According to r2SCAN, Br at the Se position (Br_Se) (site 1 of 4) in Se₂TeZn₃ [P3m1] (substituted fraction x = 1/16) has a lattice constant a of 4.141 Å, a lattice constant c of 20.20 Å, a mean distance from the doped site to its 4 nearest neighbours of 2.746 Å and a change in volume per atom of 1.366 %.
At the r2SCAN level, Ga at the Si position (Ga_Si) in AlNaSi [P4/nmm] (substituted fraction x = 1/8) shows a lattice constant a of 4.085 Å, a lattice constant c of 7.415 Å, a mean distance from the doped site to its 4 nearest neighbours of 2.627 Å and a change in volume per atom of 0.447 %.
At the PBEsol level, CGe₈Pb [Cm] (remark: doubtful: the cell's symmetry or starting geometry may have kept it from a lower structure) shows a lattice constant a of 6.834 Å and a lattice constant b of 3.949 Å.
At the PBEsol level, AlGa₆Sn [P4/mmm] shows a lattice constant a of 4.129 Å and a lattice constant c of 8.790 Å.